Simulation summary

Cu3SiO4 (I-42m) by r2SCAN => spin stiffness D 485 meV Å², exchange stiffness coefficient 2.2 pJ/m
soddyite (U2SiO8·2H2O), p-type carriers by HSE06 + SOC => max. power factor/τ (Seebeck magnitude ≥ 100 μV/K, T = 300 K) 6.5 ×10¹⁰ W/(m K² s)
NiIr4 (I4/m) by r²SCAN + SOC => m_orb(Ni) for M ∥ c -0.005 Bohr magnetons, m_orb(Ir) for M ∥ c 0.024 Bohr magnetons, orbital moment of Ni for a-axis magnetisation 0.013 Bohr magnetons, orbital moment of Ir for a-axis magnetisation 0.029 Bohr magnetons
SrZr6O2F22 (P63mc), Nb_Zr, 6c site (0.17, 0.83, 0.38), most favorable growth conditions for this defect by r²SCAN with HSE06 band edges (remark: The perfect crystal gains by a distortion that a defect or a carrier set off in another calculation, so it is probably unstable at 0 K, and these numbers are for the undistorted form) => E_f(q = +1, EF = E_VBM) -3.64 eV, E_f(q = 0, EF = E_VBM) 0.89 eV, E_f(q = -1, EF = E_VBM) 6.86 eV
CsAuAl2Br8 (R-3), Mössbauer signal from 197Au nuclei by r²SCAN+rVV10 => quadrupole splitting ΔEQ of Au -0.18 mm/s, main component Vzz of the EFG tensor at Au -1.66 ×10²¹ V/m², quadrupole asymmetry parameter for gold 0.00
CaFeIrSi2 (I-4m2) by r2SCAN => main component Vzz of the EFG tensor at Ir 4.73 ×10²¹ V/m², quadrupole asymmetry parameter for iridium 0.85, size of the Ir NMR quadrupolar coupling CQ 93.4 MHz, highest-frequency Ir NQR line 52.0 MHz
Ba2BiPtO6 (Fm-3m) by r2SCAN => Curie point temperature 62 K, spin stiffness D 361 meV Å², exchange stiffness coefficient 0.51 pJ/m
La5IrSb2 (Pnma), 193Ir Mössbauer spectrum by r²SCAN+rVV10 => quadrupole splitting ΔEQ of Ir -1.75 mm/s, main component Vzz of the EFG tensor at Ir -9.99 ×10²¹ V/m², quadrupole asymmetry parameter for iridium 0.94
Mn2CrS6 (C2/m) by r²SCAN + SOC => magnetic anisotropy constant K 0.014 MJ/m³, magnetocrystalline energy 0.0046 meV per magnetic atom
ZnTa2O6 (P42/mnm), W on Ta's site by r²SCAN with HSE06 band edges => PL band width W(300 K) for hole capture by the 0 state 0.70 eV
LiBa4AuO6 (Cmcm), Mössbauer signal from 197Au nuclei by r2SCAN => quadrupole splitting ΔEQ of Au 3.35 mm/s, main component Vzz of the EFG tensor at Au 30.9 ×10²¹ V/m², quadrupole asymmetry parameter for gold 0.35
amorphous Ge–Te–Se (6 at.% Ge, 83 at.% Te and 11 at.% Se) by r²SCAN with HSE06's shift => theoretical Tauc optical gap 0.751 eV
RhPd2Au (R-3m), Mössbauer signal from 197Au nuclei by r2SCAN => quadrupole splitting ΔEQ of Au 0.51 mm/s, main component Vzz of the EFG tensor at Au 4.81 ×10²¹ V/m², quadrupole asymmetry parameter for gold 0.00
Ir4PdAl5 (P4/mmm) by r2SCAN => main component Vzz of the EFG tensor at Pd 0.64 ×10²¹ V/m², size of the Pd NMR quadrupolar coupling CQ 10.2 MHz, highest-frequency Pd NQR line 3.05 MHz
CoRhGe (P4/nmm) by r²SCAN + SOC => magnetic anisotropy constant K 0.26 MJ/m³, magnetocrystalline energy 0.064 meV per magnetic atom, anisotropy field 1.3 T, magnetic hardness parameter √(K/(μ₀M_s²)) 1.14, theoretical limit of the magnetic energy product (BH)_max 49 kJ/m³
Ca2IrGa2 (C2/c) by r2SCAN => size of the Ir NMR quadrupolar coupling CQ 216 MHz, highest-frequency Ir NQR line 118 MHz
H-LaBO3 (P21/m), Tm on La's site, in the growth that favours it most by r²SCAN with HSE06 band edges (remark: further charges may be stable) => E_f(q = +1, EF = E_VBM) -0.15 eV, E_f(q = 0, EF = E_VBM) 0.72 eV
tetragonal AlInAs2(001) [zincblende (100)] on tetragonal CdSnAs2(100), coincidence cell 4 by r²SCAN+rVV10 with HSE06 band edges (remark: not checked against measurements) => valence band offset of AlInAs2 with respect to CdSnAs2 -0.30 eV
Mg8PtBi2 (C2/m) by r2SCAN => main component Vzz of the EFG tensor at Pt -12.1 ×10²¹ V/m², quadrupole asymmetry parameter for platinum 0.55
Cs8Br3Cl4 (C2/m) by r²SCAN+rVV10 => average volume per atom 47.4 Å^3/atom
ErCrO4 (I4122) by r²SCAN+U => 298 K rms displacement ⟨u_c²⟩^(1/2) of erbium atoms 0.061 Å, rms displacement of Er perpendicular to c at 298 K 0.070 Å, 298 K rms displacement ⟨u_c²⟩^(1/2) of chromium atoms 0.056 Å, rms displacement of Cr perpendicular to c at 298 K 0.069 Å, 298 K rms displacement ⟨u_c²⟩^(1/2) of oxygen atoms 0.082 Å, rms displacement of O perpendicular to c at 298 K 0.099 Å
LiH (Fm-3m) by SCAN => elastic constant C33 83.6 GPa, elastic constant C44 51.9 GPa, elastic constant C66 51.9 GPa [measured: C44 = 46.37 GPa (B1, single crystal, 298 K)]
Hg2ReF6 (P-31m) by r²SCAN+rVV10 => main component Vzz of the EFG tensor at Hg 10.3 ×10²¹ V/m², quadrupole asymmetry parameter for mercury 0.01, size of the Hg NMR quadrupolar coupling CQ 96.8 MHz, highest-frequency Hg NQR line 48.4 MHz
film of Sr0.7Hf0.3O1.3 on Si by r2SCAN (remark: a learned potential made the glass; this method failed its lab check) => dielectric layer mass density 5.565 g/cm^3, ε∞ of the gate dielectric 3.302